Calculated properties

Cd3S2Te (Immm) by GGA-PBEsol → DOS within ~0.2 eV of E_F 0.135 states/eV per atom, shear modulus (VRH average) 31.30 GPa, modulus of elasticity (Hill average) 81.90 GPa, Voigt-Reuss-Hill Poisson ratio ν_VRH 0.308, aggregate compressional wave velocity V_P 4.138 km s⁻¹, transverse wave speed c_T in a polycrystalline solid 2.179 km s⁻¹
Zr2AlO (P63/mmc, No. 194), in the Ti2AlO lattice by GGA-PBEsol → DOS within ~0.2 eV of E_F 0.545 states/eV per atom, shear modulus (VRH average) 119.9 GPa, modulus of elasticity (Hill average) 321.2 GPa, elastic modulus C11 421.1 GPa, elastic modulus C12 241.5 GPa, elastic modulus C13 304.6 GPa
MgGe2 (I4/mmm, No. 139) by r²SCAN → DOS within ~0.2 eV of E_F 0.404 states/eV per atom, ⟨v_F⟩ 11.70 10⁵ m/s, shear modulus (VRH average) 11.36 GPa, modulus of elasticity (Hill average) 31.95 GPa, total-energy difference E − E_R-3m 210.5 meV/atom, Voigt-Reuss-Hill Poisson ratio ν_VRH 0.406
CeLi2In (Fm-3m, No. 225) by GGA-PBEsol (remark: doubtful) → DOS within ~0.2 eV of E_F 3.555 states/eV per atom
PdNb2Se6 (C2/m, No. 12), biaxially strained by -1.5% in the (100) plane by rev-vdW-DF2 → DOS within ~0.2 eV of E_F 0.526 states/eV per atom, strain energy 2.311 meV/atom, mean in-plane normal stress in the tension-positive convention -1.093 GPa
Sr2RhNiSi2 (P-4m2, No. 115) by AM05 → DOS within ~0.2 eV of E_F 0.690 states/eV per atom
Mo3Pt2Cu3 (R32, No. 155) by GGA-PBEsol → DOS within ~0.2 eV of E_F 0.533 states/eV per atom, shear modulus (VRH average) 79.17 GPa, modulus of elasticity (Hill average) 210.4 GPa, elastic modulus C11 324.6 GPa, elastic modulus C12 139.3 GPa, elastic modulus C13 137.6 GPa
PdNi2Al (P4/mmm, No. 123) by LDA (VWN) → DOS within ~0.2 eV of E_F 1.092 states/eV per atom, ⟨v_F⟩ 2.398 10⁵ m/s, spin polarisation in the vicinity of the Fermi level -13.82 %, maximum atom-resolved spin moment 0.147 μB
GeSbTe3 (P21/m, No. 11), +0.75% [010]/[100] shear strain by rev-vdW-DF2 (remark: doubtful) → DOS within ~0.2 eV of E_F 0.595 states/eV per atom
NbAl8 (I4/mmm, No. 139) by optB86b-vdW → DOS within ~0.2 eV of E_F 0.597 states/eV per atom
uranium trisilicide (USi3) (Pm-3m, No. 221), biaxially strained by +1% in the (001) plane by r²SCAN → DOS within ~0.2 eV of E_F 0.698 states/eV per atom, ⟨v_F⟩ 4.447 10⁵ m/s, strain energy 2.799 meV/atom, mean in-plane normal stress in the tension-positive convention 2.633 GPa
Na2LiNiH6 (Fm-3m, No. 225) by r²SCAN → DOS within ~0.2 eV of E_F 0.247 states/eV per atom